Calculated properties

## MgCdHgO3 (space group Cm)
DFT (r2SCAN) results
average nearest-neighbor distance around Hg (CN = 4): 2.274 Å

## Cd4Hg4SSeTe6 (space group Pmm2)
DFT (r2SCAN) results
average nearest-neighbor distance around Hg (CN = 4): 2.796 Å

## Cd2HgS3 (space group Cmc21)
DFT (PBEsol) results
average nearest-neighbor distance around Hg (CN = 4): 2.548 Å

## Cd2HgZnS2Se2 (space group Aem2)
DFT (r2SCAN) results
average nearest-neighbor distance around Hg (CN = 4): 2.620 Å